Calculations on kesterite Ag2ZnSiSe4 with r²SCAN yield a highest polar longitudinal frequency of 413 cm-1.
With r²SCAN, we obtain for HgBeS2 [Pna21] a highest polar longitudinal frequency of 581 cm-1.
Calculations on BaBiO2I [Cmcm] with r²SCAN yield a highest polar longitudinal frequency of 551 cm-1.
Calculations on P2Te2O9 [Cc] with r²SCAN yield a highest polar longitudinal frequency of 1138 cm-1.
Calculations on KBiO2 [C2/c] with r²SCAN yield a highest polar longitudinal frequency of 591 cm-1.
Calculations on Ba2Ta6O15(SeO3)2 [C2/m] with r²SCAN yield a highest polar longitudinal frequency of 1013 cm-1.
With r2SCAN+U and HSE06, we obtain for MgNiGa4O8 [R3m] a highest polar longitudinal frequency of 720 cm-1.
Calculations on CdCON2H4Cl2 [P-1] with r2SCAN and r2SCAN+rVV10 yield a highest polar longitudinal frequency of 3635 cm-1.
With r²SCAN, we obtain for Sr3C3Te [P-6m2] a highest polar longitudinal frequency of 1728 cm-1.
Calculations on Mg4Te3Se [P-4m2] with r2SCAN and r2SCAN+rVV10 yield a highest polar longitudinal frequency of 305 cm-1.
Calculations on Bi6CoO8(SO4)2 [C2] with r2SCAN+U and HSE06 yield a highest polar longitudinal frequency of 1199 cm-1.
Calculations on BaP [P-62m] with r2SCAN and r2SCAN+rVV10 yield a highest polar longitudinal frequency of 243 cm-1.
Calculations on Mg8ZnN6 [P63/mcm] with r²SCAN (remark: has imaginary modes) yield a highest polar longitudinal frequency of 718 cm-1.
Calculations on MgTa2N4 [Cmcm] with r²SCAN yield a highest polar longitudinal frequency of 874 cm-1.
With r²SCAN, we obtain for Pb2SiS4 [P21/c] a highest polar longitudinal frequency of 551 cm-1.
With r2SCAN and r2SCAN+rVV10, we obtain for alpha-Cs3Sb2Cl9 [P-3m1] a highest polar longitudinal frequency of 292 cm-1.
Calculations on Ca5In2Sb6 [Pbam] with r2SCAN and r2SCAN+rVV10 yield a highest polar longitudinal frequency of 223 cm-1.
With r2SCAN and r2SCAN+rVV10, we obtain for KPrSiS4 [P21] a highest polar longitudinal frequency of 596 cm-1.
Calculations on YAg3S3 [R-3] with r²SCAN yield a highest polar longitudinal frequency of 306 cm-1.
With r²SCAN, we obtain for Sr3ZnPdO6 [R-3c] a highest polar longitudinal frequency of 640 cm-1.
Calculations on BaCo3O6 [C2/m] with r2SCAN+U and PBEsol+U yield a highest polar longitudinal frequency of 677 cm-1.
With r2SCAN and r2SCAN+rVV10, we obtain for ZnN2H4Te [P21] a highest polar longitudinal frequency of 3435 cm-1.
Calculations on CsHoZnSe3 [Cmcm] with r2SCAN and r2SCAN+rVV10 yield a highest polar longitudinal frequency of 246 cm-1.
Calculations on Sr2MgBiSb [Cmc21] with r2SCAN and r2SCAN+rVV10 yield a highest polar longitudinal frequency of 264 cm-1.